Simulation summary

Cs2LiAlH6 (P-3m1) was studied in DFT-PBEsol, where its hole conductivity effective mass (directional harmonic mean) equals 1.033 m_0, its arithmetic mean of the Voigt and Reuss shear moduli equals 13.75 GPa, its VRH-averaged elastic modulus E equals 33.48 GPa, its elastic tensor component C11 equals 40.41 GPa, its elastic tensor component C12 equals 14.70 GPa and its elastic tensor component C13 equals 0.43 GPa.
PdS6F2 (C2/m) was studied in HLE16 (remark: doubtful), where its hole conductivity effective mass (directional harmonic mean) equals 2.255 m_0.
Within PET-OMat-S (machine-learned potential), BaSrPd2Ga2Sn4 (Amm2) is found to have a min. optical phonon freq. at Γ (imag. as negative) of 57.49 1/cm.
Ba4SSe3 (R-3m) was studied in DFT-PBEsol, where its ε(0) equals 14.1.
KRb2BiF6 (R3) was studied in DFT-r2SCAN, where its calculated density equals 4.093 g/cm³, its ⟨dNN⟩ equals 2.402 Å, its lattice parameter a equals 6.689 Å, its c lattice constant equals 16.74 Å, its mean Rb–neighbor distance (6 nearest neighbors) equals 2.805 Å and its mean K–neighbor distance (6 nearest neighbors) equals 2.676 Å.
Within PET-MAD-S 1.6 (machine-learned potential), LaYRhGe (Amm2) (remark: without LO-TO splitting) is found to have a highest-frequency Γ mode without LO–TO splitting of 199 1/cm.
Mg2ZnO3 (Cc) was studied in DFT (LDA), where its volume equals 11.7 Å^3/atom.
Within MACE-MPA-0 (machine-learned potential), SrMoF6 (I4/m) (-1% uniaxial strain along [110]) (remark: doubtful) is found to have a ΔE vs. the undeformed cell of 0.835 meV/atom and an axial stress under uniaxial loading (tensile positive) of -1.151 GPa.
Within DFT-r2SCAN, GeSi4C5 (Imm2) is found to have a bulk modulus K of 219 GPa.
Within DFT-HSE06, CaInSe2 (P4/mmm) (remark: doubtful: it includes the strain energy of another functional's geometry) is found to have a formation energy from the elements of -1.33 eV atom⁻¹.
Zn5S2Se2Te (I-4m2) was studied in PET-OMat-S (machine-learned potential) (remark: without LO-TO splitting), where its highest-frequency Γ mode without LO–TO splitting equals 289 1/cm.
Within rSCAN, K2AuAs (Cmcm) is found to have a computed minimum direct band gap of 1.243 eV.
Pd2CuIn (P4/mmm) was studied in SCAN, where its density of states within about 0.2 eV of the Fermi energy equals 0.215 states/eV per atom and its avg. Fermi velocity vF equals 6.701 10⁵ m/s.
Within DFT-PBEsol, TaW5 (Cmmm) (-3.6% uniaxial strain along [001]) is found to have a density of states within about 0.2 eV of the Fermi energy of 0.368 states/eV per atom, a ΔE vs. the undeformed cell of 25.09 meV/atom and an axial stress under uniaxial loading (tensile positive) of -13.97 GPa.
Within DFT-PBEsol, Ti3Mn (Immm) (at 3 GPa) is found to have a min. optical phonon freq. at Γ (imag. as negative) of 100.6 1/cm.
Within DFT-HSE06, Sc2GeO5 (Cmc21) (on the lattice of Sc2SiO5) is found to have a min. optical phonon freq. at Γ (imag. as negative) of 75.12 1/cm.